Within PBEsol, an ordered alloy with Zr on 1 of 16 Ru sites in Ru [P6_3/mmc] (neutral Ru15Zr supercell, space group P-6m2, uniaxial tension along [0001], all other stress components relaxed) is found to have a true axial stress σ_t under 1% tensile strain of 5.03 GPa, a true axial stress σ_t under 2.5% tensile strain of 12.0 GPa, a true axial stress σ_t under 5% tensile strain of 22.1 GPa, a true axial stress σ_t under 7.5% tensile strain of 30.2 GPa, a true axial stress σ_t under 10% tensile strain of 34.9 GPa and a true axial stress σ_t under 12.5% tensile strain of 35.7 GPa.
the gas-phase reaction Mo(MeCp)(CO)(NO) + SiH(OSiH3)3 → MoH(Si(OSiH3)3)(MeCp)(CO)(NO) (second reactant: a molecular model of a hydride; surface modeled: silica) was studied in ωB97M-V//ωB97X-D3(BJ) (remark: not checked against measurements; the bond is only partly broken in the product), where its molar reaction enthalpy Δ_rH at T = 298 K equals -169.0 kJ mol⁻¹, its Gibbs free energy change for the reaction at 100 °C and 1 bar equals -91.2 kJ mol⁻¹, its Gibbs free energy change for the reaction at 200 °C and 1 bar equals -69.8 kJ mol⁻¹, its Gibbs free energy change for the reaction at 300 °C and 1 bar equals -48.4 kJ mol⁻¹ and its Gibbs free energy change for the reaction at 400 °C and 1 bar equals -27.2 kJ mol⁻¹.
An ordered monolayer of the phosphonic acid C4H11O3P (R-PO(OH)2 → RPO3H* + ½ H2, R = butyl) on bare tetragonal W2N(001), of the β-Mo2N type (3.64 molecules per nm², 2 per cell) was studied in rev-vdW-DF2 (remark: not checked against measurements; the uncoated surface has a lower, rebuilt form), where its monolayer formation energy per molecule from the uncoated substrate and the vapor (negative values favorable) equals -3.77 eV and its monolayer formation energy per unit area from the uncoated surface and the gas (negative if favourable) equals -13.7 eV/nm².
Ti substituting for Al (Ti_Al) in Ni2Al3 intermetallic [P-3m1] (most favorable crystallographically distinct site, rich conditions limited only by the pure elements or spontaneous vacancies, no other intermetallics or compounds included) was studied in RPBE on r²SCAN geometries (remark: not checked against measurements), where its Ti impurity formation energy in the Ni-rich limit, referenced to bulk Ti equals -0.33 eV and its Ti impurity formation energy in the Al-rich limit, referenced to bulk Ti equals 0.66 eV.
Pca2₁ HfO2 with Y on 6.25% and Mo on 3.12% of the cation sites (stress-free, one Hf29Y2MoO64 SQS, homogeneous ferroelectric reversal along the tetragonal-mediated path) was studied in HSE06 on r²SCAN+rVV10 geometries, where its theoretical band gap (at the transition state) equals 3.49 eV.
gaseous Mg(vinyl)2 (name: divinylmagnesium) was studied in binary-encounter-Bethe (BEB) theory on Hartree-Fock orbitals with an ωB97M-V threshold (remark: this method missed its lab check), where its maximum total electron-impact ionization cross section equals 13.3 Å².
A Mo–N defect pair (Mo_In–N_O) in bixbyite In2O3 (charge +2, C1 symmetry, local vibrational mode: the highest of 4 found about its light atoms, mainly a stretch of Mo-N) was studied in PBEsol at r²SCAN's lattice (remark: its lab check passed, but had no case like this), where its ν_harm equals 889 1/cm.
the reaction (CH3)2NNH2* → CH3N(CH2)NH2* + H* on Mo(110) precovered with 2.9 (CH3)3CN per nm² (1.75 nm² cell) was studied in harmonic transition-state theory on RPBE//rev-vdW-DF2 (remark: may be too fast, as any rise to the separated fragments isn't counted; the reactant is unbound in this method, so this means little), where its log10 of the forward rate constant in s⁻¹ at 200 °C equals 2.7, its log10 of the forward rate constant in s⁻¹ at 300 °C equals 4.2 and its log10 of the forward rate constant in s⁻¹ at 400 °C equals 5.4.
Within binary-encounter-Bethe (BEB) theory on G0W0 levels//ωB97X-D3(BJ), gaseous 2-C4F6 (name: hexafluoro-2-butyne) (remark: not checked against measurements) is found to have a total electron-impact ionization cross section at 200 eV of 11.6 Å², a total electron-impact ionization cross section at 500 eV of 7.67 Å² and a total electron-impact ionization cross section at 1000 eV of 4.88 Å².
Within r²SCAN on r²SCAN+rVV10 geometries, intact adsorbed hexafluorobutadiene on a-Al2O3 with OH coverage of 7.2 nm⁻² (adsorbate coverage of 0.90 per nm²) (remark: one small patch, and a learned potential made the glass; the surface is metastable, as it has a lower form) is found to have a ΔE_vac relative to the adsorbate-free surface of 0.17 eV.
An O atom (bonded to 2 H, and to Co of the surface) of intact adsorbed H2O on bare (0001)-oriented cobalt surface (adsorbate coverage of 1.19 per nm²) was studied in r²SCAN ΔSCF on r²SCAN+rVV10 geometries, where its binding energy of the O 1s photoemission line (zero at the Fermi level, calibrated using one measured line) equals 533.26 eV.
Within RPBE ΔSCF on r²SCAN+rVV10 geometries, a surface Rh atom (bonded to 9 Rh, and to 2 C of the adsorbate; 0.1 Å above the adsorbate-free surface's top heavy atom) beside intact adsorbed HfCp(NMe2)3 on bare (111)-oriented rhodium surface (adsorbate coverage of 1.01 per nm²) (remark: its lab check passed, but had no case like this; partly dissociated, with a bond stretched by over 18%) is found to have a binding energy of the Rh 3d5/2 photoemission line (zero at the Fermi level, calibrated using one measured line) of 307.22 eV and a Rh 3d5/2 relative binding energy (substrate line set to zero) of 0.00 eV.
Within DD-RSH-CAM, N at an interstitial site (N_i) in zircon-type O4SiZr (remark: this charge state isn't settled) is found to have a closest nitrogen–oxygen distance, charge state +5 of 1.18 angstrom, a closest nitrogen–oxygen distance, charge state +3 of 1.23 angstrom, a closest nitrogen–oxygen distance, charge state 0 of 1.32 angstrom and a closest nitrogen–oxygen distance, charge state -1 of 1.44 angstrom.
solid Ru(C16H20) (C16H20 has SMILES CC(C)(c1ccc[cH-]1)C(C)(C)c1ccc[cH-]1) (12 formula units per primitive cell of the P21/c molecular crystal) was studied in PBE0-D4//rev-vdW-DF2 (remark: the same calculation in rev-vdW-DF2 missed its lab check on differences between like compounds), where its energy of sublimation in the static-lattice approximation equals 94.1 kJ mol⁻¹, its Δ_subH at 298 K (approximated by static Δ_subE − 2RT) equals 89.1 kJ mol⁻¹ and its D4 contribution to ΔE_sub (static) equals 102.5 kJ mol⁻¹.
Within PBEsol (partly with r²SCAN force constants) + T-matrix, Mg substituting for In (Mg_In) in ZnInGaO4 (zinc indium gallium oxide) [R3m] (ordered structure, -1 charge state) (remark: not checked against measurements; the defect's scattering is probably a little low; a charged defect's resonance can depend on the cell's size; the real, disordered material conducts heat much less well) is found to have a lowest frequency of resonant phonon scattering, identified from phase shifts, sharp or broad of 3.9 THz.
A Ga atom (bonded to 4 O at 1.83 to 1.90 Å) (the highest in coupling of 3 such) in amorphous Ga-Zn-O with Ga:Zn = 5:1 (non-defective cell, melt-quench realization 7) was studied in HSE06 on r²SCAN geometries (remark: such values missed their lab check; a learned potential made the glass), where its ⁷¹Ga quadrupolar coupling constant C_Q equals 20.4 MHz.